DFT results

r2SCAN run on TaCo4Al3 (I4/mmm, #139) (remark: metallic, and in good metals electrons carry most of the heat) finished: B/G ratio = 1.66, compressional wave velocity = 6.48 km s⁻¹, sound velocity vT (shear mode) = 3.75 km s⁻¹, mean sound speed = 4.16 km s⁻¹, Debye temperature TD = 538 K, minimum phonon thermal conductivity = 1.5 W/mK
r2SCAN run on Sc3Mn8Al (P1, #1) finished: maximum spin moment within an atomic sphere = 3.53 μB
r2SCAN run on SrCaRu2Si2 (P4mm) finished: mean imaginary dielectric constant ε₂ due to interband transitions at wavelengths of 800 to 2500 nm = 24
r2SCAN+rVV10 run on LaSb3Te6 (P21/m) finished: bulk modulus B = 29 GPa
r2SCAN run on Na3PuO4 (Cmmm, #65) finished: net magnetization = 0.00 Bohr magnetons per atom
r2SCAN run on LaY2Ni (P4/mmm, #123) finished: E_f = -0.13 eV atom⁻¹
HSE06 run on Zr3N2S (P63/mmc, #194) finished: computed VBM–CBM gap = 0.00 eV
r2SCAN run on CaCu4Al8 (I4/mmm, #139) finished: resistivity–mean free path product along the worst axis = 20.2 ×10⁻¹⁶ Ω m²